Simulation summary

According to BEEF-vdW (Quantum ESPRESSO), O2 on the Rh(111) surface strained by -2% with 1/2 monolayer of preadsorbed oxygen has a O2 dissociation barrier of 0.47 eV, a O2 dissociative adsorption energy of -0.75 eV and a work function before O2 arrives of 6.60 eV.
According to r2SCAN (VASP, relaxed, arrangements: 3, test path: True), the Si³⁺–O–Si⁴⁺ migration path of S across site 26 (Si(110)/SiO2 interface, model B, θ(Si–O–Si) = 138°) has a migration barrier of 0.21 eV.
At the CCSD(T) at the basis limit level, GeH(NH2) insertion into H3Si-NH2 shows a binding energy of the complex of 31.97 kJ/mol, an insertion barrier of 65.79 kJ/mol and a reaction energy of -43.96 kJ/mol.
According to HSE06 (our DFT code, on a learned potential's structure, mesh ang: 24), the Rh Σ11(113) grain boundary with P at interstitial site 1 has a segregation energy per defect of -0.85 eV and a boundary energy of -0.56 J/m².
At the the mean of r2SCAN and BEEF-vdW level, O adsorbed on monolayer Ir on Ru/Os(0001) shows a O adsorption energy at 1/4 ML of -1.53 eV, a O adsorption energy from 1/4 to 1/2 ML of -1.03 eV, a O adsorption energy from 1/2 to 1 ML of -0.08 eV and an energy of swapping the top two layers under oxygen of -0.18 eV/atom.
At the kinetic Monte Carlo on r2SCAN (VASP) level, O/Co(0001) after exposure to 50 L of O2 at 300 K shows an oxygen coverage of 0.34 ML.
According to CCSD(T) (Psi4, basis: def2-TZVPD), the insertion of Si(OH)(NH2) into H3Si-PH2 has a binding energy of the complex of 8.04 kJ/mol.
At the r2SCAN (our DFT code, on VASP's structure) level, the Si0.5Ge0.5/amorphous Ti0.62(Si,Ge)0.38 interface (sample 1) with B in place of Si at site 1 of layer 3 (neighboring atoms: 2 Ge and 2 Si) shows a segregation energy from the bulk of -0.09 eV and a shift of the electron barrier of 0.441 eV.